According to r²SCAN+rVV10 with HSE06 band edges, monolayer MoSSe (Se side down) contacted by Ti(10-11) (remark: the sheet didn't stay whole; this method failed a lab check: a barrier's change between two contacts, against spectra) has a φBn of 0.937 eV and a φBp of 1.01 eV. At the r²SCAN+rVV10 with HSE06 band edges level, the LiGaO2(010)/Mo(110) interface (remark: the interface didn't stay intact) shows a φBn of 1.03 eV.